Computed values

Na2Rh2GeSe6 (C2/m) was studied in r²SCAN, where its electron density of states mass equals 2.5 m_e, its effective density of conduction states at 300 K equals 1e+20 per cm³, its distance to the next conduction band equals 0.23 eV, its hole mass equals 1.6 m_e, its hole density of states mass equals 2.8 m_e and its effective density of valence states at 300 K equals 1.2e+20 per cm³.

Within r²SCAN, CuAu2ZnAl (P21/m) is found to have a theoretical band gap of 0.00 eV.

V5Ga4 (I4/mmm) was studied in r²SCAN, where its states at the Fermi level per eV per atom of its element (V 3d) equals 0.47, its states at the Fermi level per eV per atom of its element (Ga 4s) equals 0.007 and its states at the Fermi level per eV per atom of its element (Ga 4p) equals 0.055.

Sc8GeAs3Te4 (R-3m) was studied in r²SCAN, where its states at Fermi level with spin-orbit coupling equals 0.42 per eV per atom.

Within r2SCAN+U, CaU3Ti8O24 (P-1) is found to have an electrons per atom (filled shells, O 2p) of 4.8 and a band centre from the valence band top (filled shells, O 2p) of -3.95 eV.

Within r2SCAN shifted to the HSE06 gap, Cs3CaZn2F9 (P-3m1) is found to have a refractive index at long wavelengths of 1.56, an electronic permittivity of 2.42, a refractive index at 589 nm of 1.56, a birefringence at long wavelengths of 0.000, a birefringence at 589 nm of 0.000 and a Abbe number of 89.

PbMo2O5(SeO3)2 (P-1) was studied in r2SCAN+rVV10 shifted to the HSE06 gap, where its onset of direct absorption at 1 per μm equals 3.46 eV, its theoretical onset above band gap equals 0.19 eV, its onset of direct absorption at 10 per μm equals 4.33 eV, its direct absorption at 589 nm equals 0.00 per μm and its efficiency of an ideal solar cell 0.5 μm thick by direct absorption equals 1.3 %.

CsLiGa2H8 (R-3) was studied in r²SCAN, where its distance to the next valence band equals 0.03 eV.